DFT results

Calculations on orthorhombic BaPbZr2O6 (space group No. 44) with MS-B86bl yield a directional harmonic mean hole mass ⟨1/m_h*⟩⁻¹ of 1.283 m₀.
With DFT-HSE06, we obtain for hexagonal Zr3Pt2RuZn3 (space group No. 189) (remark: doubtful: it includes the strain energy of another functional's geometry) a formation energy per atom of -0.76 eV atom⁻¹.